First-principles data

Ru5 cluster on Ru(0001), energetically preferred flat adsorption geometry by r2SCAN+rVV10 → r$_{min}$(Ru-Ru) within the cluster 2.52 Å, d$_{min}$ to surface Ru 2.47 Å, Bader charge transfer from the cluster to the support (positive when the cluster loses electrons) -0.11 e, m$_s$ of the cluster (Hirshfeld, net) 3.3 Bohr magnetons, adhesion energy from a single-point free-cluster reference at the supported geometry (positive if bound) 16.45 eV
5-atom Ru cluster on bare β-Si$_3$N$_4$(0001), minimum-energy piled-up or vertical arrangement by r2SCAN+rVV10 (remark: the surface is metastable, as it has a lower form) → r$_{min}$(Ru-Ru) within the cluster 2.30 Å, d$_{min}$ to surface N 1.94 Å, Bader charge transfer from the cluster to the support (positive when the cluster loses electrons) 0.56 e, m$_s$ of the cluster (Hirshfeld, net) 4.0 Bohr magnetons, adhesion energy from a single-point free-cluster reference at the supported geometry (positive if bound) 13.59 eV
a 5-atom Ru cluster on monolayer 1T-HfS2, lowest heaped or upright form by r2SCAN+rVV10 → r$_{min}$(Ru-Ru) within the cluster 2.44 Å, d$_{min}$ to surface S 2.13 Å, Bader charge transfer from the cluster to the support (positive when the cluster loses electrons) 0.52 e, m$_s$ of the cluster (Hirshfeld, net) 2.2 Bohr magnetons, adhesion energy from a single-point free-cluster reference at the supported geometry (positive if bound) 9.09 eV
Ru_4/ZrN(100) (clean surface), energetically preferred flat adsorption geometry by r2SCAN+rVV10 → r$_{min}$(Ru-Ru) within the cluster 2.88 Å, d$_{min}$ to surface N 1.94 Å, Bader charge transfer from the cluster to the support (positive when the cluster loses electrons) -2.31 e, m$_s$ of the cluster (Hirshfeld, net) 0.0 Bohr magnetons, adhesion energy from a single-point free-cluster reference at the supported geometry (positive if bound) 15.90 eV
Ru3 cluster on freestanding monolayer MoS$_2$ with one in 16 top S atoms missing, minimum-energy piled-up or vertical arrangement by r2SCAN+rVV10 → r$_{min}$(Ru-Ru) within the cluster 2.21 Å, d$_{min}$ to surface S 2.33 Å, Bader charge transfer from the cluster to the support (positive when the cluster loses electrons) 0.31 e, m$_s$ of the cluster (Hirshfeld, net) 3.8 Bohr magnetons, adhesion energy from a single-point free-cluster reference at the supported geometry (positive if bound) 5.53 eV
Ru_6/RuAl(110) (clean surface), energetically preferred flat adsorption geometry by PBEsol → r$_{min}$(Ru-Ru) within the cluster 2.35 Å, d$_{min}$ to surface Ru 2.42 Å, Bader charge transfer from the cluster to the support (positive when the cluster loses electrons) -1.98 e, m$_s$ of the cluster (Hirshfeld, net) 0.0 Bohr magnetons, adhesion energy from a single-point free-cluster reference at the supported geometry (positive if bound) 18.85 eV
a 4-atom Ru cluster on α-cristobalite SiO2(101) with 4.9 single silanols per nm², lowest flat-lying form by r2SCAN+rVV10 (remark: the flat form isn't level) → r$_{min}$(Ru-Ru) within the cluster 2.23 Å, d$_{min}$ to surface O 2.23 Å, Bader charge transfer from the cluster to the support (positive when the cluster loses electrons) 0.10 e, m$_s$ of the cluster (Hirshfeld, net) 0.0 Bohr magnetons, adhesion energy from a single-point free-cluster reference at the supported geometry (positive if bound) 1.71 eV
a 2-atom Ru cluster on TiN(111), with a full layer of F in the places of the next N, lowest form found, including any reaction with the surface by r2SCAN+rVV10 (remark: it reacts with the surface, and a lower structure may well be missing; an idealized termination) → r$_{min}$(Ru-Ru) within the cluster 2.57 Å, d$_{min}$ to surface F 1.89 Å, Bader charge transfer from the cluster to the support (positive when the cluster loses electrons) -0.73 e, m$_s$ of the cluster (Hirshfeld, net) 0.0 Bohr magnetons, adhesion energy from a single-point free-cluster reference at the supported geometry (positive if bound) 5.08 eV
a 6-atom Ru cluster on bare θ-TaN(0001), ending in Ta, lowest flat-lying form by PBEsol → r$_{min}$(Ru-Ru) within the cluster 2.65 Å, d$_{min}$ to surface Ta 2.49 Å, Bader charge transfer from the cluster to the support (positive when the cluster loses electrons) -3.56 e, m$_s$ of the cluster (Hirshfeld, net) 0.0 Bohr magnetons, adhesion energy from a single-point free-cluster reference at the supported geometry (positive if bound) 29.32 eV
adsorbed Ru5 cluster on otherwise adsorbate-free wurtzite ZnO(10$\bar{1}$0), minimum-energy piled-up or vertical arrangement by r2SCAN+rVV10 → r$_{min}$(Ru-Ru) within the cluster 2.23 Å, d$_{min}$ to surface O 2.13 Å, Bader charge transfer from the cluster to the support (positive when the cluster loses electrons) 0.89 e, m$_s$ of the cluster (Hirshfeld, net) 1.0 Bohr magnetons, adhesion energy from a single-point free-cluster reference at the supported geometry (positive if bound) 6.55 eV
a 6-atom Ru cluster on Cu(100), lowest flat-lying form by r2SCAN+rVV10 → r$_{min}$(Ru-Ru) within the cluster 2.35 Å, d$_{min}$ to surface Cu 2.52 Å, Bader charge transfer from the cluster to the support (positive when the cluster loses electrons) -0.33 e, m$_s$ of the cluster (Hirshfeld, net) 1.1 Bohr magnetons, adhesion energy from a single-point free-cluster reference at the supported geometry (positive if bound) 14.62 eV
Ru_2 cluster on Si(100)-(2×1) with H on both dimer atoms, one apiece, most stable isomer identified, with any surface reaction by r2SCAN+rVV10 (remark: an atom lies within the surface; it reacts with the surface, and a lower structure may well be missing) → r$_{min}$(Ru-Ru) within the cluster 3.14 Å, d$_{min}$ to surface Si 2.23 Å, Bader charge transfer from the cluster to the support (positive when the cluster loses electrons) -1.68 e, m$_s$ of the cluster (Hirshfeld, net) 0.0 Bohr magnetons, adhesion energy from a single-point free-cluster reference at the supported geometry (positive if bound) 8.61 eV
ruthenium cluster (n = 6) on a monolayer WSe$_2$ support, energetically preferred flat adsorption geometry by r2SCAN+rVV10 → r$_{min}$(Ru-Ru) within the cluster 2.28 Å, d$_{min}$ to surface Se 2.39 Å, Bader charge transfer from the cluster to the support (positive when the cluster loses electrons) 0.42 e, m$_s$ of the cluster (Hirshfeld, net) 2.0 Bohr magnetons, adhesion energy from a single-point free-cluster reference at the supported geometry (positive if bound) 3.61 eV
a 4-atom Ru cluster on bare β-Mo2N(001), lowest heaped or upright form by PBEsol → r$_{min}$(Ru-Ru) within the cluster 2.36 Å, d$_{min}$ to surface N 1.96 Å, Bader charge transfer from the cluster to the support (positive when the cluster loses electrons) -0.91 e, m$_s$ of the cluster (Hirshfeld, net) 0.0 Bohr magnetons, adhesion energy from a single-point free-cluster reference at the supported geometry (positive if bound) 12.45 eV
4-atom Ru cluster on the bare α-Al$_2$O$_3$(0001) surface, minimum-energy piled-up or vertical arrangement by r2SCAN+rVV10 → r$_{min}$(Ru-Ru) within the cluster 2.40 Å, d$_{min}$ to surface O 2.11 Å, Bader charge transfer from the cluster to the support (positive when the cluster loses electrons) 0.00 e, m$_s$ of the cluster (Hirshfeld, net) 8.0 Bohr magnetons, adhesion energy from a single-point free-cluster reference at the supported geometry (positive if bound) 4.82 eV
a 6-atom Ru cluster on bare WC(0001), ending in W, lowest heaped or upright form by r2SCAN+rVV10 → r$_{min}$(Ru-Ru) within the cluster 2.42 Å, d$_{min}$ to surface W 2.49 Å, Bader charge transfer from the cluster to the support (positive when the cluster loses electrons) -2.02 e, m$_s$ of the cluster (Hirshfeld, net) 4.4 Bohr magnetons, adhesion energy from a single-point free-cluster reference at the supported geometry (positive if bound) 19.59 eV